At the PBEsol level, C substituting for N (site 4 of 8) in GeSi2N4 [Pm] (12.5% C) shows a net spin magnetization integrated over the cell of 1 μB and a largest local magnetic moment (spin contribution) of 0.368 μB. At the HSE06@PBE level, neutral P on the Lu site in zircon-type lutetium(III) phosphate (36 atoms/cell) shows a theoretical largest spacing between adjacent energy levels near the Fermi level of 6.158 eV and a theoretical HOMO-LUMO gap of 6.158 eV. Measurements on undoped LuPO4 (I41/amd) find a band gap of 8.3 eV. At the revPBE+D3(BJ) level, I_S (3-fold site) in a sheet of Bi₄S₃Te₃ (on 1 of 6 sublattice sites) (remark: doubtful: it includes the strain energy of another functional's geometry) shows a substitution energy of 0.07 eV. According to PET-OMat-S+D3(BJ) (machine-learned potential), orthorhombic antimony telluride [Pnma, orthorhombic] has a min. optical phonon freq. at Γ (imag. as negative) of 12.79 1/cm.